monoclinic ZrO2 (space group P21/c), interstitial O, charge +1, spin 1/2, about C1 symmetry, nucleus: Zr with 8 O at 2.05 to 2.79 Å, 2.79 Å from the atom with the most spin / PBEsol on HSE06 geometries (remark: this charge is never the stable one; the isotropic part is numerically unsure by about 3 MHz; the isotropic part lacks core polarization) / ⁹¹Zr Fermi contact term A_iso -4.64 MHz